DFT results

Calculations on PdNiSc2Sb2 in Pm, No. 6 with r2SCAN yield an electrons per atom (filled shells, Sc 3d) of 1.9, a band centre from the valence band top (filled shells, Sc 3d) of -2.53 eV, an electrons per atom (filled shells, Ni 3d) of 8.9, a band centre from the valence band top (filled shells, Ni 3d) of -2.33 eV, an electrons per atom (filled shells, Pd 4d) of 9.3 and a band centre from the valence band top (filled shells, Pd 4d) of -4.16 eV.
With r2SCAN, we obtain for Co2Ta3Zr in Fmm2, No. 42 a shear modulus of 58.4 GPa, a Young's modulus of 160 GPa, a Poisson ratio of 0.37, a density of 13.1 g/cm³, a hydrostatic bulk modulus of 204 GPa and a universal anisotropy index of 0.56.
With r2SCAN, we obtain for Bi4MgP8O28 in P1, No. 1 an energy of formation of -2.1 eV per atom.
Calculations on Mg2InN in R-3m with r2SCAN yield an elastic constant (C11) of 174 GPa, an elastic constant (C12) of 52.4 GPa, an elastic constant (C13) of 16.4 GPa, an elastic constant (C33) of 111 GPa, an elastic constant (C44) of 15.0 GPa and an elastic constant (C14) of -1.1 GPa.
With r2SCAN, we obtain for NiMg3La4 in P4/mmm, No. 123 a states at the Fermi level of 0.77 per eV per atom.
Calculations on Al3Zn2Ag in Cmc21, No. 36 with r2SCAN yield a bulk modulus of 83 GPa.
With HSE06, we obtain for CrGa2La3O9 in P-3m1, No. 164 a calculated band gap of 3.7 eV.
With r2SCAN, we obtain for ZrPt3Si2 in C2/m a states at Fermi level with spin-orbit coupling of 0.28 per eV per atom and a cohesive energy with spin-orbit coupling of 5.96 eV/atom.
Calculations on V3La2Ge4 in P21/c, No. 14 with r2SCAN yield a states at the Fermi level of 0.55 per eV per atom.
With r2SCAN, we obtain for LaVSe3 in Pnma an electrons per atom (filled shells, La 5d) of 1.8, an electrons per atom (filled shells, La 4f) of 0.2, a band centre from the valence band top (filled shells, La 4f) of -2.04 eV, an electrons per atom (filled shells, V 3d) of 3.7, a band centre from the valence band top (filled shells, V 3d) of -1.93 eV and an electrons per atom (filled shells, Se 4p) of 4.6.
With r²SCAN + SOC, we obtain for ordered K1.5Na0.5Se in Ibam, No. 72 a valence spin splitting of 0.00 meV, a valence spin splitting coefficient α of 0.00 eV Å, a conduction spin splitting of 0.00 meV and a conduction spin splitting coefficient α of 0.00 eV Å.
Calculations on Ba2LiSi3 in Fddd, No. 70 with r2SCAN yield a mean Bader basin volume (Li) of 4.2 Å³, a mean Bader basin volume (Ba) of 29.7 Å³ and a mean Bader basin volume (Si) of 32.9 Å³.
Calculations on In3Ta3O6(BO3)2 in P-62m with r2SCAN yield a bulk modulus of 174 GPa.
With r2SCAN, we obtain for ZnNi2Cr in P4/mmm, No. 123 a nearest neighbours (Ni–Zn) of 2.51 Å and a nearest neighbours (Cr–Ni) of 2.54 Å.
Calculations on SeF in P1, No. 1 with r²SCAN+rVV10 yield a hole mass (at 3° from a) of 0.58 m_e, a hole mass (at 20° from [1−10]) of 13 m_e and a hole mass (at 15° from the normal to the ab plane) of 39 m_e.
With r²SCAN+rVV10, we obtain for Cs3TeF in Pm-3m, No. 221 a calculated band gap of 2.8 eV.
Calculations on Mn2Ca2Si2C in C2/m, No. 12 with r2SCAN yield a quadrupole coupling size (Mn) of 16.2 MHz, a highest NQR line (Mn) of 4.68 MHz, a field gradient Vzz (Si) of 3.58 ×10²¹ V/m², a field gradient's asymmetry (Si) of 0.15, a field gradient Vzz (C) of -3.59 ×10²¹ V/m² and a field gradient's asymmetry (C) of 0.28.
Calculations on Ag2NaAsS4 in I-42m, No. 121 with r2SCAN yield an elastic constant (C11) of 58.0 GPa, an elastic constant (C12) of 39.3 GPa, an elastic constant (C13) of 39.2 GPa, an elastic constant (C33) of 41.7 GPa, an elastic constant (C44) of 16.3 GPa and an elastic constant (C66) of 11.6 GPa.
Calculations on BiAlGeO5 in C2/c with r2SCAN yield an energy above hull of 38 meV/atom, a cohesive energy of 5.12 eV/atom, a density of 6.85 g/cm³ and a formation energy with spin-orbit coupling of -2.058 eV/atom.
With r2SCAN, we obtain for YZrB4 in Immm an interband ε2 (0.5 eV) of 8.8, an interband ε2 (0.75 eV) of 16, an interband ε2 (1 eV) of 10, an interband ε2 (1.25 eV) of 5.8, an interband ε2 (1.5 eV) of 6.6 and an interband ε2 (2 eV) of 12.
With r²SCAN+rVV10, we obtain for C10H11N3O in Cc, No. 9 a mean electron mass of 6.30 electron masses.
With r²SCAN+rVV10 shifted to the HSE06 gap, we obtain for NpMgCsTe3 in Cmcm, No. 63 a calculated onset above band gap of 0.13 eV, an onset of direct absorption at 10 per μm of 2.47 eV and an efficiency of an ideal solar cell 0.5 μm thick by direct absorption of 22.7 %.
With r2SCAN, we obtain for Ta4TiB6 in Cmmm, No. 65 a bulk modulus of 292 GPa.
Calculations on Y3Ca5S8 in R-3m, No. 166 with r2SCAN yield a volume of 22 Å³ per atom.